r²SCAN+D3(BJ) predicts that Nb₂Hf₄C₃N₃ (space group P2/m) has an electronic DOS in a window of about ±0.4 eV centered on the Fermi energy of 0.267 states/eV per atom.
PBEsol gives Al₄SbTe₃ (space group I4/mmm) an electronic DOS in a window of about ±0.4 eV centered on the Fermi energy of 0.330 states/eV per atom.